Computed values

## trigonal Mg2Ag3In (11-20) [#164], 4.7 Å film
r²SCAN results
work function: 4.0 eV

## Ru3GaAl2 [Cmmm], (010) surface, 6.3 Å film
r²SCAN results
work function: 4.8 eV

## orthorhombic Ca3InGa (001) [#63], 10.5 Å film
vdW-DF-cx results
work function: 2.4 eV

## monoclinic NiCu2Al2 (010) [#8], 3.5 Å film
HSE results
work function: 4.2 eV

## TaMnPt2 [I4/mmm], (100) surface, 5.8 Å film
HSE03 results
work function: 4.6 eV

## trigonal MgInVCl6 (11-20) [#149], 9.5 Å film
GGA-PBEsol results
work function: 5.5 eV

## hexagonal PtPd (11-20) [#187], 6.8 Å film
GGA-PBEsol results
work function: 5.0 eV

## monoclinic PdAuAg4 (010) [#12], 4.1 Å film
r²SCAN results
work function: 4.6 eV

## ScGaAl, (001)-oriented slab, about 8 Å thick (on the ordered crystal's own axes), with Cd for the outermost Ga
GGA-PBEsol results
work function: 3.7 eV

## Ag3Sn, (100)-oriented slab, about 9 Å thick ({11-20} on the underlying hexagonal axes), with Au for the outermost Ag
N12 results
work function: 4.3 eV

## hexagonal MgSc2B6 (10-10) [#191], 14.0 Å film
vdW-DF-cx results
work function: 3.8 eV

## monoclinic Ti6Ni2N (100) [#12], 10.1 Å film
r²SCAN results
work function: 4.6 eV

## tetragonal Sc5ZrRh4 (110) [#123], 4.5 Å film
LDA results
work function: 3.4 eV

## ScGeTe, (100)-oriented slab, about 10 Å thick (on the ordered crystal's own axes), with Se for the outermost Te
GGA-PBEsol results
work function: 4.2 eV

## Au6Cu5In, (001)-oriented slab, about 13 Å thick ({110} on the underlying cubic axes), with Ag for the outermost Au
GGA-PBEsol results
work function: 4.8 eV

## monoclinic RhAuGa3 (110) [#12], 13.1 Å film
HSE results
work function: 4.6 eV

## SnMoSe4 [Cm], sheet, 2 layers
LDA results
work function: 5.6 eV

## orthorhombic La5AuSn2 (100) [#55], 12.1 Å film
BEEF-vdW results
work function: 2.7 eV

## LaRu2B2 [Fddd], (010) surface, 9.1 Å film
GGA-PBEsol results
work function: 4.0 eV

## CaPdNiP2, (100)-oriented slab, about 8 Å thick, with La for the outermost Ca
vdW-DF2 results
work function: 3.9 eV

## monoclinic Ca2PdAu (010) [#11], 8.9 Å film
r2SCAN+SOC results
work function: 3.0 eV

## hexagonal HfAuAl (11-20) [#187], 4.4 Å film
GGA-PBEsol results
work function: 4.5 eV

## orthorhombic MgY2 (001) [#63], 13.5 Å film
r²SCAN results
work function: 3.4 eV

## monoclinic Zr2TaS6 [#12], two-dimensional crystal, 2 layers
TM results
work function: 5.3 eV